Simulation summary

* NiIn2Se4 [P-3m1]: r²SCAN+rVV10 E_f -0.57 eV per atom